Computed values

LaSc2Fe9 (R-3m) by r2SCAN => shortest Fe–Fe bond length 2.46 Å, minimum scandium–iron bond distance d_min 2.90 Å, minimum lanthanum–iron bond distance d_min 2.92 Å
Ti3Ga4 (I4/mmm, No. 139) by r2SCAN => shortest Ga–Ga bond length 2.56 Å, minimum titanium–gallium bond distance d_min 2.68 Å
Hf5TiN6 (C2/m) by r2SCAN => minimum hafnium–nitrogen bond distance d_min 2.23 Å, minimum titanium–nitrogen bond distance d_min 2.23 Å
TiTa5W6 (Immm) by r2SCAN => minimum tantalum–tungsten bond distance d_min 2.77 Å, minimum titanium–tungsten bond distance d_min 2.78 Å